Relaxed structures from a DFT study of W on Nb's site at the 1/2⟨111⟩ edge dislocation in Nb (Im-3m)

They can include metastable forms and reference structures, such as a clean host or a free molecule. Learned potentials proposed many of the starting structures, and made any amorphous part.

The defect in the dipole's cell (Nb413W), relaxed in PBEsol with the first 230 atoms held:
414
Lattice="32.6508 0 0 0.5205 27.8185 -2.6723 0 0 8.0168" pbc="T T T"
Nb 3.41 17.716 -1.375
Nb 6.192 17.789 -1.361
Nb 11.879 22.409 -1.353
Nb 11.954 26.943 -1.353
Nb 9.033 27.004 -1.351
Nb 8.995 17.804 -1.336
Nb 11.789 17.762 -1.32
Nb 6.155 22.422 -1.344
Nb 9.017 22.437 -1.348
Nb 3.171 26.859 -1.346
Nb 6.121 26.969 -1.348
Nb 3.302 5.685 -0.053
Nb 6.39 5.885 -0.086
Nb 15.481 1.141 0.003
Nb 3.584 1.307 -0.032
Nb 12.477 1.31 0.004
Nb 6.557 1.438 -0.029
Nb 9.505 1.443 -0.002
Nb 21.5 5.403 -0.008
Nb 27.224 5.407 -0.016
Nb 18.624 5.462 0.002
Nb 30.104 5.469 -0.021
Nb 0.351 5.561 -0.037
Nb 15.724 5.557 0.021
Nb 12.765 5.692 0.037
Nb 21.573 10.046 -0.038
Nb 24.371 10.016 -0.019
Nb 27.172 10.042 0.006
Nb 18.805 10.137 -0.041
Nb 29.946 10.129 0.016
Nb 16.091 10.279 -0.03
Nb 32.67 10.267 0.012
Nb 2.693 10.448 0
Nb 13.425 10.468 -0.014
Nb 5.356 10.669 -0.003
Nb 10.761 10.688 -0.009
Nb 8.059 10.792 -0.005
Nb 2.559 15.285 -0.034
Nb 13.566 15.306 0.016
Nb 5.293 15.411 -0.029
Nb 10.831 15.423 0.014
Nb 8.061 15.461 -0.008
Nb 5.227 20.105 -0.019
Nb 8.063 20.132 -0.009
Nb 10.899 20.116 -0.001
Nb 13.72 20.061 -0.001
Nb 13.863 24.626 -0.031
Nb 5.172 24.683 -0.001
Nb 8.065 24.728 -0.011
Nb 10.952 24.707 -0.021
Nb 9.659 5.895 0.06
Nb 4.67 8.166 1.25
Nb 7.227 8.385 1.241
Nb 17.57 3.249 1.349
Nb 32.135 3.3 1.299
Nb 2.482 3.455 1.286
Nb 5.515 3.633 1.29
Nb 8.533 3.694 1.328
Nb 20.587 7.726 1.312
Nb 23.418 7.691 1.316
Nb 26.255 7.699 1.328
Nb 29.085 7.746 1.334
Nb 17.778 7.8 1.318
Nb 31.895 7.833 1.331
Nb 15.009 7.916 1.344
Nb 2.006 7.959 1.305
Nb 17.977 12.588 1.302
Nb 31.684 12.628 1.341
Nb 1.711 12.812 1.332
Nb 15.299 12.77 1.318
Nb 4.395 12.996 1.317
Nb 12.624 12.958 1.338
Nb 7.131 13.103 1.322
Nb 9.905 13.091 1.343
Nb 4.333 17.747 1.3
Nb 7.125 17.8 1.319
Nb 9.928 17.796 1.343
Nb 4.239 22.39 1.33
Nb 7.11 22.431 1.327
Nb 9.97 22.432 1.323
Nb 12.837 22.391 1.317
Nb 4.16 26.903 1.324
Nb 12.938 26.906 1.319
Nb 7.095 26.991 1.324
Nb 10.002 26.994 1.32
Nb 14.587 3.4 1.363
Nb 11.556 3.588 1.361
Nb 12.324 8.103 1.392
Nb 9.76 8.363 1.449
Nb 12.713 17.734 1.354
Nb 1.583 1.199 2.643
Nb 4.579 1.356 2.639
Nb 7.54 1.46 2.65
Nb 31.067 5.497 2.647
Nb 1.327 5.598 2.631
Nb 4.307 5.744 2.611
Nb 7.445 5.911 2.619
Nb 22.504 10.029 2.639
Nb 19.723 10.1 2.63
Nb 16.988 10.227 2.637
Nb 3.465 15.334 2.638
Nb 6.213 15.436 2.649
Nb 11.918 24.685 2.648
Nb 13.477 1.254 2.675
Nb 10.491 1.409 2.674
Nb 19.585 5.438 2.669
Nb 22.454 5.392 2.662
Nb 28.182 5.424 2.655
Nb 16.697 5.521 2.687
Nb 13.761 5.641 2.702
Nb 10.708 5.841 2.738
Nb 25.306 10.019 2.662
Nb 28.101 10.064 2.683
Nb 30.86 10.171 2.688
Nb 0.913 10.322 2.68
Nb 14.311 10.4 2.653
Nb 3.578 10.52 2.668
Nb 11.655 10.622 2.663
Nb 6.257 10.727 2.669
Nb 8.96 10.781 2.669
Nb 14.467 15.253 2.684
Nb 11.748 15.392 2.689
Nb 8.987 15.458 2.673
Nb 6.172 20.118 2.656
Nb 9.008 20.131 2.667
Nb 11.842 20.102 2.672
Nb 6.139 24.705 2.668
Nb 9.026 24.729 2.659
Nb 5.519 8.267 3.889
Nb 0.478 3.348 3.967
Nb 15.587 3.345 4.031
Nb 3.492 3.516 3.958
Nb 12.568 3.525 4.036
Nb 6.523 3.672 3.973
Nb 9.539 3.677 4.014
Nb 21.529 7.71 3.985
Nb 24.364 7.689 3.992
Nb 27.2 7.711 4.003
Nb 18.711 7.77 3.987
Nb 30.025 7.771 4.008
Nb 0.172 7.871 3.996
Nb 15.926 7.873 4.006
Nb 2.905 8.016 3.965
Nb 13.208 8.029 4.043
Nb 8.07 8.384 3.988
Nb 16.19 12.708 3.986
Nb 32.579 12.689 4.011
Nb 2.602 12.876 4
Nb 13.518 12.897 4.004
Nb 5.299 13.046 3.986
Nb 8.057 13.111 4.001
Nb 10.819 13.059 4.019
Nb 13.632 17.699 4.026
Nb 5.261 17.772 3.977
Nb 8.06 17.805 4
Nb 10.86 17.782 4.021
Nb 5.198 22.408 4.001
Nb 8.063 22.436 3.999
Nb 10.923 22.423 3.994
Nb 5.144 26.94 3.997
Nb 13.928 26.86 3.991
Nb 8.065 27.003 3.995
Nb 10.976 26.972 3.992
Nb 10.613 8.295 4.126
Nb 14.479 1.197 5.348
Nb 2.585 1.254 5.315
Nb 5.571 1.402 5.312
Nb 11.483 1.362 5.349
Nb 8.523 1.462 5.334
Nb 20.543 5.418 5.339
Nb 26.268 5.395 5.329
Nb 29.142 5.445 5.326
Nb 32.032 5.528 5.313
Nb 2.31 5.639 5.299
Nb 5.342 5.82 5.266
Nb 23.437 10.02 5.318
Nb 26.24 10.027 5.343
Nb 20.645 10.069 5.304
Nb 17.893 10.18 5.306
Nb 15.199 10.337 5.321
Nb 1.804 10.383 5.349
Nb 12.541 10.544 5.335
Nb 4.464 10.599 5.34
Nb 9.86 10.743 5.339
Nb 7.158 10.771 5.339
Nb 1.658 15.23 5.313
Nb 4.376 15.377 5.312
Nb 7.136 15.454 5.328
Nb 4.285 20.088 5.324
Nb 7.117 20.128 5.332
Nb 9.954 20.126 5.343
Nb 12.782 20.083 5.344
Nb 4.203 24.656 5.346
Nb 7.102 24.72 5.337
Nb 9.988 24.722 5.328
Nb 12.888 24.658 5.317
Nb 17.661 5.49 5.352
Nb 14.746 5.596 5.37
Nb 11.752 5.76 5.393
Nb 8.58 5.912 5.356
Nb 29.026 10.093 5.359
Nb 31.768 10.217 5.36
Nb 15.363 15.196 5.351
Nb 9.91 15.445 5.353
Nb 12.66 15.353 5.362
Nb 1.477 3.4 6.634
Nb 4.504 3.579 6.631
Nb 3.794 8.084 6.621
Nb 6.368 8.347 6.551
Nb 16.581 3.294 6.699
Nb 13.58 3.459 6.709
Nb 10.547 3.64 6.699
Nb 7.53 3.692 6.659
Nb 19.647 7.746 6.658
Nb 22.473 7.699 6.658
Nb 25.31 7.691 6.669
Nb 28.143 7.726 6.677
Nb 16.848 7.834 6.669
Nb 30.961 7.8 6.679
Nb 1.093 7.912 6.66
Nb 14.101 7.968 6.701
Nb 8.903 8.386 6.742
Nb 17.082 12.647 6.652
Nb 0.82 12.751 6.68
Nb 14.409 12.833 6.669
Nb 3.497 12.938 6.667
Nb 11.725 13.014 6.689
Nb 6.211 13.083 6.66
Nb 8.982 13.107 6.681
Nb 11.458 8.194 6.768
Nb 22.578 17.083 -1.358
Nb 25.275 17.066 -1.353
Nb 27.967 17.213 -1.353
Nb 19.894 17.287 -1.354
Nb 30.632 17.422 -1.36
Nb 0.669 17.588 -1.373
Nb 20.7 22.063 -1.415
Nb 17.688 22.241 -1.386
Nb 14.762 22.346 -1.368
Nb 20.936 26.465 -1.36
Nb 17.936 26.637 -1.36
Nb 14.928 26.807 -1.356
Nb 17.236 17.503 -1.338
Nb 14.544 17.659 -1.321
Nb 23.89 21.928 -1.337
Nb 27.061 21.986 -1.262
Nb 30.099 22.167 -1.303
Nb 33.035 22.279 -1.323
Nb 3.278 22.366 -1.339
Nb 23.895 26.362 -1.342
Nb 26.845 26.414 -1.324
Nb 29.826 26.555 -1.325
Nb 32.83 26.71 -1.334
Nb 21.808 19.515 -0.156
Nb 19.224 19.807 -0.066
Nb 19.864 24.301 -0.05
Nb 24.351 0.817 -0.005
Nb 21.438 0.856 0.001
Nb 27.272 0.876 -0.01
Nb 18.483 0.972 -0.001
Nb 30.236 0.995 -0.013
Nb 0.583 1.146 -0.026
Nb 24.359 5.384 -0.014
Nb 24.384 14.72 -0.018
Nb 21.623 14.771 -0.035
Nb 27.136 14.775 -0.005
Nb 18.922 14.94 -0.021
Nb 29.836 14.93 -0.014
Nb 16.251 15.133 0
Nb 32.514 15.113 -0.025
Nb 24.357 19.489 0.012
Nb 29.523 19.788 0.032
Nb 32.255 19.936 -0.006
Nb 2.402 20.039 -0.021
Nb 16.508 19.967 -0.023
Nb 22.893 24.146 -0.021
Nb 25.893 24.125 0.032
Nb 28.919 24.289 0.033
Nb 16.836 24.489 -0.046
Nb 31.932 24.455 0.024
Nb 2.249 24.589 0.008
Nb 26.909 19.552 0.11
Nb 21.784 21.969 1.23
Nb 20.499 3.141 1.341
Nb 23.392 3.093 1.329
Nb 26.28 3.112 1.32
Nb 29.188 3.185 1.311
Nb 20.694 12.44 1.294
Nb 23.453 12.369 1.309
Nb 26.224 12.383 1.332
Nb 28.973 12.475 1.344
Nb 23.475 17.054 1.313
Nb 26.174 17.106 1.318
Nb 20.782 17.205 1.32
Nb 28.854 17.287 1.319
Nb 18.125 17.439 1.329
Nb 31.523 17.483 1.308
Nb 1.575 17.635 1.297
Nb 15.449 17.613 1.347
Nb 18.677 22.194 1.278
Nb 1.352 22.311 1.342
Nb 15.728 22.316 1.297
Nb 21.928 26.412 1.318
Nb 24.877 26.366 1.342
Nb 27.834 26.454 1.349
Nb 18.941 26.575 1.314
Nb 30.827 26.607 1.344
Nb 1.179 26.762 1.334
Nb 15.93 26.751 1.314
W 25.004 21.948 1.362
Nb 28.076 22.057 1.393
Nb 31.085 22.209 1.361
Nb 22.664 19.451 2.532
Nb 22.538 14.74 2.641
Nb 19.817 14.875 2.644
Nb 0.758 15.173 2.643
Nb 20.11 19.728 2.583
Nb 17.427 19.924 2.637
Nb 23.909 24.102 2.647
Nb 20.879 24.233 2.622
Nb 17.838 24.432 2.621
Nb 14.849 24.586 2.636
Nb 22.413 0.829 2.671
Nb 25.322 0.827 2.664
Nb 19.475 0.924 2.672
Nb 28.254 0.907 2.662
Nb 31.232 1.043 2.655
Nb 16.486 1.08 2.674
Nb 25.313 5.387 2.658
Nb 25.306 14.725 2.66
Nb 28.042 14.818 2.666
Nb 30.73 14.991 2.654
Nb 17.142 15.071 2.666
Nb 25.196 19.483 2.731
Nb 30.423 19.846 2.69
Nb 0.532 19.974 2.658
Nb 14.653 20.038 2.667
Nb 3.342 20.065 2.651
Nb 26.907 24.184 2.698
Nb 29.929 24.351 2.705
Nb 32.926 24.504 2.69
Nb 3.228 24.625 2.677
Nb 27.771 19.628 2.752
Nb 22.81 21.921 3.906
Nb 19.68 22.139 3.94
Nb 21.466 3.118 4.009
Nb 24.354 3.091 3.998
Nb 27.245 3.131 3.988
Nb 18.552 3.205 4.019
Nb 30.165 3.219 3.981
Nb 21.609 12.406 3.969
Nb 24.377 12.363 3.989
Nb 27.144 12.404 4.01
Nb 18.876 12.531 3.969
Nb 29.881 12.521 4.017
Nb 24.377 17.047 3.988
Nb 21.678 17.137 3.992
Nb 27.075 17.149 3.99
Nb 19.01 17.368 3.996
Nb 29.744 17.357 3.989
Nb 32.42 17.536 3.976
Nb 16.347 17.562 4.013
Nb 2.489 17.678 3.969
Nb 26.022 21.946 4.04
Nb 29.106 22.119 4.047
Nb 32.063 22.246 4.027
Nb 2.315 22.34 4.009
Nb 16.706 22.281 3.962
Nb 13.799 22.372 3.984
Nb 22.911 26.378 3.995
Nb 25.858 26.381 4.02
Nb 19.941 26.519 3.985
Nb 28.828 26.505 4.023
Nb 16.933 26.694 3.985
Nb 31.83 26.66 4.014
Nb 2.177 26.812 4.002
Nb 20.971 19.63 5.22
Nb 23.381 0.817 5.343
Nb 26.293 0.846 5.336
Nb 20.46 0.883 5.346
Nb 29.242 0.95 5.334
Nb 17.488 1.024 5.345
Nb 32.233 1.094 5.322
Nb 23.406 5.385 5.333
Nb 23.46 14.724 5.32
Nb 26.225 14.741 5.336
Nb 20.716 14.816 5.311
Nb 28.942 14.869 5.335
Nb 18.033 15.007 5.331
Nb 31.621 15.053 5.322
Nb 23.526 19.45 5.264
Nb 18.333 19.873 5.295
Nb 31.334 19.894 5.35
Nb 1.465 20.008 5.326
Nb 15.584 20.006 5.331
Nb 24.895 24.13 5.347
Nb 21.888 24.181 5.303
Nb 18.851 24.371 5.292
Nb 15.841 24.541 5.304
Nb 28.636 19.718 5.395
Nb 27.908 24.232 5.379
Nb 30.932 24.405 5.374
Nb 1.265 24.548 5.357
Nb 26.059 19.481 5.451
Nb 31.148 3.258 6.648
Nb 22.53 12.383 6.647
Nb 19.782 12.481 6.639
Nb 22.429 3.102 6.677
Nb 25.315 3.099 6.667
Nb 19.527 3.171 6.688
Nb 28.214 3.156 6.658
Nb 25.302 12.368 6.669
Nb 28.061 12.435 6.687
Nb 30.784 12.573 6.688

The defect in the dipole's cell (Nb413W), relaxed in PBEsol with the first 230 atoms held:
414
Lattice="32.6508 0 0 0.5205 27.8185 -2.6723 0 0 8.0168" pbc="T T T"
Nb 25.284 17.039 -1.354
Nb 22.582 17.095 -1.353
Nb 23.793 21.912 -1.389
Nb 20.648 22.086 -1.402
Nb 17.668 22.239 -1.383
Nb 23.89 26.363 -1.35
Nb 20.927 26.477 -1.362
Nb 17.927 26.644 -1.361
Nb 14.924 26.809 -1.356
Nb 19.906 17.304 -1.349
Nb 17.246 17.505 -1.334
Nb 26.84 26.405 -1.327
Nb 3.302 5.685 -0.053
Nb 6.39 5.885 -0.086
Nb 21.847 19.557 -0.133
Nb 19.237 19.814 -0.052
Nb 19.835 24.319 -0.05
Nb 24.354 0.816 -0.009
Nb 21.44 0.858 -0.006
Nb 27.271 0.87 -0.011
Nb 18.482 0.978 -0.004
Nb 15.481 1.141 0.003
Nb 12.477 1.31 0.004
Nb 21.5 5.403 -0.008
Nb 24.36 5.384 -0.013
Nb 27.224 5.407 -0.016
Nb 18.624 5.462 0.002
Nb 30.104 5.469 -0.021
Nb 0.351 5.561 -0.037
Nb 15.724 5.557 0.021
Nb 12.765 5.692 0.037
Nb 21.573 10.046 -0.038
Nb 24.371 10.016 -0.019
Nb 27.172 10.042 0.006
Nb 18.805 10.137 -0.041
Nb 29.946 10.129 0.016
Nb 16.091 10.279 -0.03
Nb 13.425 10.468 -0.014
Nb 24.377 14.71 -0.019
Nb 21.621 14.776 -0.034
Nb 27.14 14.761 -0.001
Nb 18.927 14.946 -0.017
Nb 16.256 15.135 0.001
Nb 24.396 19.438 -0.031
Nb 25.882 24.14 0.009
Nb 22.866 24.154 -0.032
Nb 16.822 24.494 -0.044
Nb 9.659 5.895 0.06
Nb 4.67 8.166 1.25
Nb 7.227 8.385 1.241
Nb 20.5 3.145 1.339
Nb 23.394 3.094 1.328
Nb 26.281 3.11 1.319
Nb 17.57 3.249 1.349
Nb 29.187 3.184 1.31
Nb 32.135 3.3 1.299
Nb 2.482 3.455 1.286
Nb 5.515 3.633 1.29
Nb 8.533 3.694 1.328
Nb 20.587 7.726 1.312
Nb 23.418 7.691 1.316
Nb 26.255 7.699 1.328
Nb 29.085 7.746 1.334
Nb 17.778 7.8 1.318
Nb 31.895 7.833 1.331
Nb 15.009 7.916 1.344
Nb 2.006 7.959 1.305
Nb 20.691 12.442 1.295
Nb 23.449 12.367 1.309
Nb 26.223 12.377 1.333
Nb 28.975 12.471 1.346
Nb 17.977 12.588 1.302
Nb 15.299 12.77 1.318
Nb 23.482 17.05 1.316
Nb 26.185 17.077 1.317
Nb 20.791 17.225 1.321
Nb 18.135 17.444 1.333
Nb 24.929 21.908 1.348
Nb 21.684 22.006 1.252
Nb 18.651 22.197 1.285
Nb 21.92 26.427 1.311
Nb 24.873 26.358 1.333
Nb 27.831 26.449 1.347
Nb 18.929 26.586 1.311
Nb 15.924 26.755 1.314
Nb 14.587 3.4 1.363
Nb 11.556 3.588 1.361
Nb 12.324 8.103 1.392
Nb 9.76 8.363 1.449
Nb 22.695 19.476 2.53
Nb 31.067 5.497 2.647
Nb 1.327 5.598 2.631
Nb 4.307 5.744 2.611
Nb 7.445 5.911 2.619
Nb 22.504 10.029 2.639
Nb 19.723 10.1 2.63
Nb 16.988 10.227 2.637
Nb 22.532 14.739 2.639
Nb 19.82 14.884 2.649
Nb 20.125 19.745 2.602
Nb 17.428 19.921 2.644
Nb 20.848 24.253 2.623
Nb 17.82 24.44 2.623
Nb 22.415 0.834 2.666
Nb 25.322 0.824 2.663
Nb 19.474 0.93 2.667
Nb 28.252 0.904 2.662
Nb 16.484 1.085 2.673
Nb 13.477 1.254 2.675
Nb 19.585 5.438 2.669
Nb 22.454 5.392 2.662
Nb 25.314 5.388 2.658
Nb 28.182 5.424 2.655
Nb 16.697 5.521 2.687
Nb 13.761 5.641 2.702
Nb 10.708 5.841 2.738
Nb 25.306 10.019 2.662
Nb 28.101 10.064 2.683
Nb 30.86 10.171 2.688
Nb 14.311 10.4 2.653
Nb 11.655 10.622 2.663
Nb 25.303 14.714 2.66
Nb 17.146 15.073 2.667
Nb 25.23 19.433 2.723
Nb 23.873 24.131 2.653
Nb 26.89 24.174 2.693
Nb 5.519 8.267 3.889
Nb 22.733 21.94 3.919
Nb 21.468 3.121 4.008
Nb 24.356 3.092 3.997
Nb 27.246 3.13 3.988
Nb 18.552 3.208 4.018
Nb 30.165 3.218 3.98
Nb 0.478 3.348 3.967
Nb 15.587 3.345 4.031
Nb 12.568 3.525 4.036
Nb 6.523 3.672 3.973
Nb 9.539 3.677 4.014
Nb 21.529 7.71 3.985
Nb 24.364 7.689 3.992
Nb 27.2 7.711 4.003
Nb 18.711 7.77 3.987
Nb 30.025 7.771 4.008
Nb 0.172 7.871 3.996
Nb 15.926 7.873 4.006
Nb 2.905 8.016 3.965
Nb 13.208 8.029 4.043
Nb 8.07 8.384 3.988
Nb 21.606 12.408 3.969
Nb 24.373 12.36 3.989
Nb 27.144 12.4 4.012
Nb 18.876 12.534 3.97
Nb 16.19 12.708 3.986
Nb 24.383 17.029 3.989
Nb 21.682 17.154 3.994
Nb 19.022 17.378 4
Nb 16.354 17.561 4.016
Nb 19.643 22.148 3.95
Nb 16.693 22.278 3.967
Nb 22.907 26.388 3.986
Nb 25.856 26.374 4.014
Nb 19.931 26.53 3.982
Nb 16.925 26.699 3.984
Nb 10.613 8.295 4.126
Nb 26.003 21.923 4.066
Nb 23.555 19.439 5.239
Nb 20.999 19.66 5.246
Nb 23.385 0.819 5.338
Nb 26.294 0.843 5.334
Nb 20.46 0.89 5.339
Nb 29.24 0.946 5.333
Nb 17.484 1.03 5.343
Nb 14.479 1.197 5.348
Nb 20.543 5.418 5.339
Nb 23.407 5.386 5.333
Nb 26.268 5.395 5.329
Nb 29.142 5.445 5.326
Nb 32.032 5.528 5.313
Nb 2.31 5.639 5.299
Nb 5.342 5.82 5.266
Nb 23.437 10.02 5.318
Nb 26.24 10.027 5.343
Nb 20.645 10.069 5.304
Nb 17.893 10.18 5.306
Nb 15.199 10.337 5.321
Nb 12.541 10.544 5.335
Nb 23.452 14.719 5.317
Nb 26.226 14.729 5.34
Nb 20.717 14.826 5.315
Nb 18.036 15.011 5.334
Nb 18.34 19.873 5.304
Nb 24.876 24.126 5.34
Nb 21.859 24.197 5.301
Nb 18.825 24.383 5.294
Nb 15.83 24.543 5.306
Nb 17.661 5.49 5.352
Nb 14.746 5.596 5.37
Nb 11.752 5.76 5.393
Nb 8.58 5.912 5.356
Nb 29.026 10.093 5.359
Nb 31.768 10.217 5.36
Nb 26.088 19.455 5.444
Nb 31.147 3.257 6.648
Nb 1.477 3.4 6.634
Nb 3.794 8.084 6.621
Nb 6.368 8.347 6.551
Nb 22.526 12.383 6.646
Nb 19.78 12.485 6.64
Nb 22.432 3.104 6.676
Nb 25.318 3.097 6.667
Nb 19.529 3.174 6.687
Nb 28.215 3.155 6.657
Nb 16.581 3.294 6.699
Nb 13.58 3.459 6.709
Nb 10.547 3.64 6.699
Nb 7.53 3.692 6.659
Nb 19.647 7.746 6.658
Nb 22.473 7.699 6.658
Nb 25.31 7.691 6.669
Nb 28.143 7.726 6.677
Nb 16.848 7.834 6.669
Nb 30.961 7.8 6.679
Nb 1.093 7.912 6.66
Nb 14.101 7.968 6.701
Nb 8.903 8.386 6.742
Nb 25.299 12.364 6.67
Nb 28.062 12.431 6.688
Nb 17.082 12.647 6.652
Nb 14.409 12.833 6.669
Nb 11.458 8.194 6.768
Nb 27.982 17.198 -1.357
Nb 30.642 17.418 -1.365
Nb 0.677 17.591 -1.374
Nb 3.414 17.721 -1.374
Nb 14.758 22.343 -1.365
Nb 11.876 22.407 -1.351
Nb 11.952 26.942 -1.353
Nb 6.121 26.966 -1.35
Nb 9.03 27.001 -1.353
Nb 14.545 17.658 -1.32
Nb 6.182 17.818 -1.345
Nb 8.992 17.807 -1.334
Nb 11.787 17.765 -1.318
Nb 27.053 21.976 -1.277
Nb 30.105 22.167 -1.313
Nb 33.044 22.279 -1.327
Nb 3.284 22.359 -1.341
Nb 6.143 22.392 -1.328
Nb 9.011 22.433 -1.346
Nb 29.824 26.548 -1.328
Nb 32.829 26.709 -1.334
Nb 3.173 26.856 -1.346
Nb 30.234 0.992 -0.014
Nb 0.583 1.144 -0.026
Nb 3.586 1.306 -0.032
Nb 6.557 1.437 -0.03
Nb 9.505 1.443 -0.002
Nb 32.67 10.268 0.013
Nb 2.694 10.45 0.001
Nb 5.356 10.671 -0.003
Nb 10.76 10.689 -0.009
Nb 8.059 10.793 -0.005
Nb 29.843 14.925 -0.014
Nb 32.52 15.115 -0.026
Nb 2.562 15.292 -0.033
Nb 13.565 15.307 0.016
Nb 5.293 15.417 -0.028
Nb 10.827 15.427 0.015
Nb 8.057 15.467 -0.008
Nb 29.541 19.784 0.023
Nb 32.265 19.937 -0.011
Nb 2.438 20.036 -0.024
Nb 16.509 19.963 -0.017
W 5.228 20.101 -0.019
Nb 8.029 20.129 -0.007
Nb 10.895 20.117 0.002
Nb 13.719 20.061 0
Nb 28.914 24.283 0.027
Nb 31.937 24.453 0.02
Nb 2.256 24.584 0.007
Nb 13.861 24.626 -0.031
Nb 5.172 24.679 -0.002
Nb 8.058 24.721 -0.011
Nb 10.946 24.704 -0.021
Nb 26.942 19.523 0.103
Nb 31.685 12.631 1.342
Nb 1.712 12.816 1.332
Nb 4.395 13 1.318
Nb 12.623 12.959 1.338
Nb 7.13 13.107 1.321
Nb 9.904 13.092 1.343
Nb 28.87 17.275 1.316
Nb 31.533 17.482 1.303
Nb 1.581 17.637 1.295
Nb 15.453 17.612 1.349
Nb 4.343 17.775 1.287
Nb 7.121 17.805 1.321
Nb 9.923 17.8 1.344
Nb 1.36 22.31 1.338
Nb 15.722 22.312 1.301
Nb 4.251 22.36 1.313
Nb 7.104 22.423 1.328
Nb 9.963 22.429 1.323
Nb 12.833 22.391 1.318
Nb 30.826 26.603 1.343
Nb 1.181 26.76 1.334
Nb 4.161 26.9 1.325
Nb 12.936 26.905 1.319
Nb 7.093 26.987 1.322
Nb 10 26.993 1.318
Nb 12.71 17.736 1.355
Nb 28.096 22.054 1.378
Nb 31.091 22.208 1.354
Nb 1.584 1.198 2.644
Nb 4.58 1.354 2.639
Nb 7.539 1.459 2.65
Nb 0.762 15.174 2.643
Nb 3.466 15.341 2.64
Nb 6.211 15.443 2.649
Nb 3.348 20.065 2.645
Nb 6.158 20.117 2.63
Nb 14.841 24.587 2.638
Nb 11.915 24.685 2.648
Nb 31.231 1.04 2.654
Nb 10.49 1.408 2.674
Nb 0.913 10.323 2.681
Nb 3.579 10.522 2.669
Nb 6.257 10.728 2.668
Nb 8.96 10.782 2.668
Nb 28.048 14.808 2.669
Nb 30.736 14.99 2.653
Nb 14.465 15.254 2.684
Nb 11.746 15.395 2.69
Nb 8.985 15.46 2.675
Nb 27.786 19.624 2.745
Nb 30.436 19.845 2.682
Nb 0.543 19.975 2.651
Nb 14.652 20.034 2.67
Nb 9.006 20.131 2.668
Nb 11.839 20.103 2.673
Nb 29.927 24.345 2.7
Nb 32.931 24.504 2.686
Nb 3.233 24.622 2.677
Nb 6.136 24.699 2.667
Nb 9.022 24.728 2.66
Nb 3.492 3.516 3.958
Nb 29.883 12.519 4.018
Nb 32.579 12.691 4.011
Nb 2.603 12.878 4
Nb 13.518 12.898 4.004
Nb 5.299 13.05 3.986
Nb 8.056 13.112 4.001
Nb 10.818 13.061 4.018
Nb 27.088 17.132 3.987
Nb 29.755 17.351 3.985
Nb 32.429 17.539 3.972
Nb 2.497 17.684 3.967
Nb 13.631 17.7 4.027
Nb 5.26 17.776 3.978
Nb 8.053 17.81 4.003
Nb 10.854 17.785 4.023
Nb 29.11 22.118 4.039
Nb 32.073 22.246 4.023
Nb 2.325 22.337 4.005
Nb 5.198 22.404 4.001
Nb 8.055 22.431 4
Nb 10.916 22.422 3.995
Nb 13.795 22.369 3.986
Nb 28.826 26.497 4.018
Nb 31.827 26.656 4.013
Nb 2.178 26.812 4.001
Nb 5.144 26.938 3.996
Nb 13.926 26.86 3.991
Nb 8.063 27.003 3.994
Nb 10.974 26.971 3.991
Nb 32.231 1.093 5.322
Nb 2.586 1.253 5.314
Nb 5.571 1.401 5.311
Nb 11.482 1.361 5.348
Nb 8.522 1.461 5.332
Nb 1.805 10.383 5.349
Nb 4.464 10.6 5.34
Nb 9.859 10.744 5.338
Nb 7.157 10.773 5.339
Nb 28.948 14.864 5.336
Nb 31.626 15.052 5.322
Nb 1.658 15.234 5.312
Nb 4.377 15.384 5.314
Nb 7.135 15.46 5.329
Nb 31.345 19.895 5.344
Nb 1.472 20.009 5.323
Nb 15.584 20.001 5.336
Nb 4.297 20.086 5.348
Nb 7.112 20.127 5.336
Nb 9.946 20.126 5.348
Nb 12.779 20.084 5.346
Nb 4.205 24.651 5.347
Nb 7.099 24.715 5.336
Nb 9.984 24.721 5.328
Nb 12.885 24.657 5.317
Nb 15.362 15.196 5.351
Nb 9.907 15.447 5.354
Nb 12.658 15.355 5.363
Nb 28.655 19.712 5.387
Nb 27.901 24.223 5.37
Nb 30.933 24.403 5.369
Nb 1.269 24.549 5.353
Nb 4.505 3.578 6.63
Nb 30.786 12.572 6.689
Nb 0.82 12.752 6.68
Nb 3.498 12.943 6.667
Nb 11.724 13.015 6.688
Nb 6.211 13.087 6.659
Nb 8.981 13.11 6.68
